1. Ce<sub>2</sub>CuRh<sub>5</sub>B<sub>2</sub> (cerium copper rhodium boride) (I4/mmm, No. 139): MACE-MPA-0 (machine-learned potential) formation energy from the elements -0.7 eV atom⁻¹
2. Ti<sub>2</sub>ZnN (titanium zinc nitride) (R-3m, No. 166): PET-MAD-S 1.6 (machine-learned potential) (remark: without LO-TO splitting) highest-frequency Γ mode without LO–TO splitting 625 cm⁻¹
3. Sc2MnNi3 (Cmmm): WC magnetization M 0.7 Bohr magnetons per atom
4. wurtzite MgTe (P63mc): DFT (LDA) calculated smallest direct gap 2.214 eV; vs measured: band gap 3.49 eV (β, wurtzite, direct)
5. Ba<sub>3</sub>SiS<sub>4</sub>O (R3m, No. 160), P = 0.5 GPa: PBEsol+D3 calculated energy gap 2.8 eV
6. VMo<sub>4</sub>Sn intermetallic (Cmmm, No. 65), P = 6 GPa: DFT (PBEsol) atomic volume 15 Å^3/atom
7. CN (Pnnm), at 16 GPa: HSE12s (remark: doubtful: the k-points may have missed a band edge, or a crossing of bands) calculated energy gap 5.9 eV
8. Gd<sub>3</sub>AlO (gadolinium aluminum oxide) (P-4m2, No. 115): HSE12s atomic volume 22 Å^3/atom